SnPt3 (114) [I4/mmm]; r²SCAN; work function φ: 5.10 eV